Simulation summary

With PET-OMAD-S (machine-learned potential), we obtain for the hexagonal Ti$_4$GaGeN$_2$(11$\bar{2}$0) surface (P$\bar{6}$m2) (4.5 Å slab) a surface energy of 2.19 J m-2.
With PET-OMat-S (machine-learned potential), we obtain for Pd$_\text{Au}$ (next to 10 Au and 2 Cr) in tetragonal CrAu$_8$ (I4/mmm) (1 of 24 replaced) a ΔE$_{sub}$ of -0.34 eV.
Calculations on orthorhombic ordered Hg$_{0.75}$Zn$_{0.25}$S$_{0.5}$Se$_{0.5}$ (Pmm2) with DFT-r2SCAN yield a lattice constant a of 4.141 Å, a lattice constant b of 8.399 Å and a cell parameter along the c axis of 5.956 Å.
With r2SCAN+rVV10, we obtain for Te$_\text{Pb}^{×}$ (site 2 of 3) in rhombohedral MgPb$_3$Se$_2$Te$_2$ (R3m) (relative to the pure elements, supercell of 32 atoms) a defect formation enthalpy ΔH$_f$ of 2.21 eV.
Calculations on the (100) surface of Hf2CuIn (I4/mmm) (6.6 Å film) with DFT-PBEsol yield a DOS within ~0.2 eV of E$_F$ of 1.187 states/eV per atom.
With DFT-PBEsol, we obtain for tetragonal Co$_2$Ni$_3$ (I4/mmm) (remark: doubtful: it relaxed to a cell whose proportions differ from the given one's by over 8%) an elastic stiffness c13 of 178.5 GPa, an elastic stiffness c33 of 347.3 GPa, an elastic stiffness c44 of 164.9 GPa, a largest on-site spin moment of 1.704 μ_B, a ν (Hill average) of 0.279 and a speed of sound (longitudinal, polycrystalline) of 6.522 km/s.
With DFT (LDA), we obtain for the tetragonal U$_2$Fe$_2$Sn(100) surface (P4/mbm) (3.6 Å slab) a DOS within ~0.2 eV of E$_F$ of 2.457 states/eV per atom, an electron spin polarization in an energy window around E$_F$ of 57.71 % and a largest on-site spin moment of 1.378 μ_B.
With DFT (LDA), we obtain for K2CuNbSe4 (Fddd) (remark: doubtful: it includes the strain energy of another functional's geometry) an E$_{form}$ of -0.92 eV/atom.
With BEEF-vdW, we obtain for V$_\text{Mg}^{×}$ in tetragonal Mg$_2$MnAu$_9$ (P4/mmm) (24 atoms per supercell) a DOS within ~0.4 eV of E$_F$ of 0.383 states/eV per atom, an electron spin polarization in an energy window around E$_F$ of -21.36 %, a total magnetic moment per cell of 9.037 μ_B and a largest on-site spin moment of 4.160 μ_B.
Calculations on the trigonal Pt$_2$Ga$_2$Al(11$\bar{2}$0) surface (P$\bar{3}$m1) (12.7 Å slab) with DFT-r2SCAN yield a workfunction of 4.84 eV.
Calculations on cubic TiS$_2$ (Fd$\bar{3}$m) with DFT (LDA) yield a calculated E$_{LUMO}$ − E$_{HOMO}$ of 0.000 eV.
Calculations on trigonal AuCu$_3$Sn$_4$ (P$\bar{3}$m1) with DFT-PBEsol yield a DOS within ~0.4 eV of E$_F$ of 0.336 states/eV per atom.
With DFT-PBEsol, we obtain for the (111) surface of Mn2Rh6B (Fm-3m) (4.5 Å film) a surface energy of 2.38 J m-2.
Calculations on BaSrAl4O8 (P1) with SevenNet-0+D3(BJ) (machine-learned potential) yield a Hill-averaged shear modulus G$_H$ of 40.13 GPa, a Young's modulus (Voigt–Reuss–Hill average) of 102.6 GPa, a maximum phonon frequency at Γ (simulation cell) of 905.5 1/cm, a ν (Hill average) of 0.278, a speed of sound (longitudinal, polycrystalline) of 5.879 km/s and a v$_t$ (polycrystal) of 3.259 km/s.
With LAK, we obtain for the (10-10) surface of ScAgSe2 (P-3m1) (13.4 Å film) a VBM depth below vacuum of 5.73 eV.
With Stillinger-Weber (force field), we obtain for triclinic ordered Hg$_{0.75}$Zn$_{0.125}$Cd$_{0.125}$Te (P1) a bulk modulus B of 44 GPa.
Calculations on monoclinic Co$_2$Ni$_3$PtSi$_6$ (Pm) with PET-OMat-S (machine-learned potential) yield a volume of 12.1 Å³/atom.
Calculations on a neutral Ru-on-U antisite in U3Ru2NiAl3 (P31m) (27-atom cell, from the pure elements) with MACE-MPA-0 (machine-learned potential) yield a defect formation enthalpy ΔH$_f$ of 0.60 eV.
Calculations on Na$_\text{Ba}$ in orthorhombic BaScCuTe$_3$ (Cmcm) (1 of 6 replaced) with MACE-MPA-0 (machine-learned potential) yield a ΔE$_{sub}$ of 1.75 eV.
Calculations on the trigonal Pt$_2$Au(0001) surface (P$\bar{3}$m1) (7.0 Å slab) with WC (remark: doubtful) yield a DOS within ~0.2 eV of E$_F$ of 1.428 states/eV per atom.
Calculations on Al$_\text{Ge}$ in kesterite-type Cu$_2$ZnGeTe$_4$ (1 of 5 replaced) with optB88-vdW (remark: doubtful) yield a ΔE$_{sub}$ of -1.19 eV.
With revPBE0, we obtain for tetragonal RbKNaReO$_4$ (I$\bar{4}$) a calculated band-gap energy of 3.71 eV.
With DFT-r2SCAN, we obtain for V$_\text{Ga}^{×}$ (9-fold site) in hexagonal BaMg$_6$Ga$_4$ (P$\bar{6}$m2) (33 atoms per supercell) a mean radial shift ⟨Δr⟩ of the defect's first neighbours (negative if inward) of -0.045 Å and a largest atomic shift in the host crystal of 0.231 Å.
Calculations on the cubic VMnAl$_2$(110) surface (F$\bar{4}$3m) (4.1 Å slab) with DFT-r2SCAN (remark: doubtful) yield a workfunction of 4.32 eV.
With DFT-r2SCAN, we obtain for H$_\text{i}^{×}$ in tetragonal Fe$_4$Pt$_3$Pd (P4/mmm) (32 atoms per supercell) a largest atomic shift in the host crystal of 0.040 Å.
With r2SCAN+rVV10, we obtain for I$_\text{Te}$ (4-fold site) in monoclinic TaTe$_2$Br$_2$ (C2/m) (1 of 16 replaced) a ΔE$_{sub}$ of -0.22 eV.
Calculations on Sc2Cu5NiGe (Cm) with DFT-r2SCAN yield a density of 7.040 g/cm^3, a ⟨d$_{NN}$⟩ of 2.431 Å, a lattice constant a of 8.591 Å, a lattice constant b of 5.165 Å, a cell parameter along the c axis of 5.820 Å and a β (conventional cell) of 100.1 deg.
With DFT-r2SCAN, we obtain for the monoclinic Ba$_2$RuO$_2$Se$_2$(010) surface (C2/m) (8.0 Å slab) a surface energy of 0.70 J m-2.
With rVV10, we obtain for Co$_\text{B}$ in h-BN (P6$_3$/mmc) (1 of 24 replaced) a total magnetic moment per cell of 2 μ_B and a largest on-site spin moment of 1.406 μ_B.
With DFT-r2SCAN, we obtain for tetragonal KHg$_4$Bi$_3$ (P4/mmm) a calculated band-gap energy of 0.00 eV.
With DFT-PBEsol, we obtain for V$_\text{O}^{×}$ (site 1 of 5) in monoclinic AgBiW$_2$O$_8$ (C2/m) (relative to the pure elements, supercell of 24 atoms) a defect formation enthalpy ΔH$_f$ of 3.81 eV.
With optB88-vdW, we obtain for tetragonal BaPdGe$_3$ (I4mm) a DOS within ~0.2 eV of E$_F$ of 0.380 states/eV per atom.